Simulation summary

When monoclinic Sb2SSe2 [C2/m] (pressure: 0.5 GPa) is calculated with LDA, the mean electron mass is 0.16 m_e.
We ran r2SCAN on orthorhombic Nb2WCo4Ag [Pmmm] and found that its longest distance from Co to its first shell of neighbours is 2.763 Å.